DFT results

r2SCAN predicts that interstitial Ni in 4H-SiC in P63mc (net spin 2 μB at charge +2 and 1 μB at charge +1, in a metastable form at charge +1) has a mass-weighted displacement ΔQ between charge states +2 and +1 of 2.95 amu^½ Å and a maximum ionic displacement between the +2 and +1 charge states of 0.35 Å. HSE06 predicts that an O vacancy near the SiO2/Si0.75Ge0.25(001) interface, Si0.75Ge0.25 coherently strained to Si (2.7 Å into the amorphous SiO2 from interface 1, at a site bonded to 2 Si) (remark: one site in one model; one charge is only metastable; this method missed its lab check; includes rebonding) has a mass-weighted displacement ΔQ between charge states +1 and 0 of 12.0 amu^½ Å.